First-principles data

According to MACE-MPA-0 (machine-learned potential), As4B2In3N (R3m, no. 160) has an incompressibility of 63 GPa. At the optB88-vdW level, CaHfSb (P4/nmm) shows a mean atomic volume of 26.0 Å³/atom. At the PBEsol+D3(BJ) level, Mg2CdZnO4 (R3m) shows an average electron effective mass of 0.26 m_0. At the DFT-PBEsol level, NiAuBi3 (P21/m) (+4.5% shear strain between [010] and [001]) shows an electronic DOS in a window of about ±0.2 eV centered on the Fermi energy of 0.447 states/eV per atom, a strain energy of 1.697 meV per atom and a shearing stress (τ) of 0.550 GPa. According to DFT-HSE06, HfS2Sn (R-3m, no. 166) has an electronic DOS in a window of about ±0.2 eV centered on the Fermi energy of 0.385 states/eV per atom and an avg. Fermi velocity vF of 7.897 10⁵ m/s. At the DFT-HSE06 level, Ba2MgO6Se (Fm-3m, no. 225) shows an average electron effective mass of 0.34 m_0. At the PET-MAD-S 1.6 (machine-learned potential) level, Ti6PtGa (Pm-3) shows a modulus of rigidity (Hill average) of 51.39 GPa, a polycrystalline Young's modulus (Hill) of 136.1 GPa, a C11 of 210.6 GPa, a C12 of 87.98 GPa, a C44 of 45.67 GPa and a polycrystalline Poisson's ratio ν (Hill average) of 0.324. At the DFT-PBEsol level, C2YZr (P4/mmm, no. 123) shows a mean atomic volume of 14.1 Å³/atom. According to mBEEF, Cd2MgTe6Zn3 (P3m1, no. 156) has a ΔHf of -0.60 eV/atom. According to DFT-r2SCAN, Cd2PbZnSTe3 (Amm2) (remark: doubtful) has a mh* (harmonic average over directions) of 0.326 m_0. According to vdW-DF-cx, CdFe2Ti8Zn (I4/mmm, no. 139) (uniaxial [001] strain of +1.5%, laterally clamped) has an electronic DOS in a window of about ±0.4 eV centered on the Fermi energy of 0.850 states/eV per atom. According to GW (G0W0 from PBE), B2PSb (P-4m2, no. 115) has a calculated bandgap energy of 1.13 eV. According to DFT-r2SCAN, Cu5Ni (P-6m2, no. 187) has a ρ × λ parallel to the c axis of 11.17 10⁻¹⁶ Ω m². According to DFT (LDA), ZnTe (F-43m) (-0.8% uniaxial strain along [111]) has a calculated direct gap Eg,dir of 1.280 eV. Experiment gives unstrained ZnTe (cubic, F-43m) a band gap of 2.26 eV (300 K). According to DFT-r2SCAN, InNbCu4 (F-43m) has a ρ_calc of 9.086 g/cm³, an average nearest-neighbour interatomic distance of 2.598 angstrom, a cell length a of 6.963 angstrom and an avg. NN distance at the In site (16 neighbors) of 2.920 angstrom. According to rev-vdW-DF2, AgZnInS3 (Cm) has a mean atomic volume of 22.9 Å³/atom. According to DFT-PBEsol, FeOsTaZn (Imm2, no. 44) has a mean atomic volume of 13.7 Å³/atom. According to PET-OMAD-S (machine-learned potential), InPtZn (F-43m, no. 216) has a modulus of rigidity (Hill average) of 17.92 GPa, a polycrystalline Young's modulus (Hill) of 50.81 GPa, a C11 of 126.7 GPa, a C12 of 90.27 GPa, a C44 of 17.73 GPa and a polycrystalline Poisson's ratio ν (Hill average) of 0.417. At the DFT-PBEsol level, GeIrSiTi (P4mm, no. 99) shows a ρ × λ parallel to the c axis of 12.73 10⁻¹⁶ Ω m². At the DFT-r2SCAN level, Al2C4MoTi5 (P-3m1, no. 164) shows a resistivity ρ at 300 K of 35.6 μΩ·cm. At the PET-MAD-S 1.6 (machine-learned potential) level, Cl4F4K3Rb (Amm2, no. 38) shows a polycrystalline shear wave velocity of 1.873 km/s and a θD from the mean sound velocity of 221.1 K. At the DFT-r2SCAN level, Ca3PbS6Sn2 (C2/m, no. 12) shows a lowest Γ-point phonon frequency excluding acoustic modes (imaginary reported as negative) of -68.25 1/cm. According to DFT-PBEsol, Ca2In2La4OS (I4/mmm, no. 139) has an electronic DOS in a window of about ±0.4 eV centered on the Fermi energy of 0.632 states/eV per atom and a highest zone-center phonon frequency of the computed cell of 363.8 1/cm. According to sX-LDA, CuAu-ordered copper aluminium diselenide (+1.6% strain applied along the [110] axis) (remark: without LO-TO splitting) has a highest-frequency Γ mode without LO–TO splitting of 379 1/cm. According to rVV10, ISeY (Pmmn, no. 59) has a lowest Γ-point phonon frequency excluding acoustic modes (imaginary reported as negative) of 39.46 1/cm. According to r²SCAN-L, MoPt3Zn2 (P4/mmm, no. 123) has a mean atomic volume of 14.9 Å³/atom. At the SG4 level, CaN6 (Fddd, no. 70) shows a mean atomic volume of 13.1 Å³/atom. At the DFT-PBEsol level, Au2CsF8Rb (Imm2, no. 44) shows a mean atomic volume of 18.3 Å³/atom. At the PBEsol+DMFT level, Ba2RuZnO6 (Fm-3m) (+1% uniaxial strain along [111]) (remark: not the ground state) shows a largest long-lived d-shell local moment in the paramagnetic state of 1.374 Bohr magnetons, a maximum instantaneous local moment of a d shell of 2.074 Bohr magnetons and a quasiparticle mass enhancement 1/Z of 2.081. At the PBEsol+DMFT level, CN2TiV2 (P3m1, no. 156) (at the lattice parameters of TiW2CN2) shows a largest long-lived d-shell local moment in the paramagnetic state of 0.281 Bohr magnetons, a maximum instantaneous local moment of a d shell of 1.764 Bohr magnetons and a quasiparticle mass enhancement 1/Z of 1.315. According to DFT-r2SCAN, FeHfRuSc (F-43m, no. 216) (remark: without LO-TO splitting) has a highest-frequency Γ mode without LO–TO splitting of 262 1/cm. According to r²SCAN+rVV10, HfIrSi2 (Pmn2_1, no. 31) has a ΔHf of -0.68 eV/atom.